{"formula": "initially clean MgO(100) with 8.5 nm⁻² O exchanged for S", "case": "1.41 nm² cell", "xc": "r2SCAN+rVV10", "remark": "a rebuilt layer, which a real surface needn't reach; from a provisional projection", "bond-averaged S–Mg ICOHP for added S with 5-fold Mg coordination and at least one bonded Mg more than 0.6 Å above it [eV]": -1.33, "ICOBI_avg(S–Mg) for introduced S bound to 5 Mg (the highest of them more than 0.6 Å above that S)": 0.18}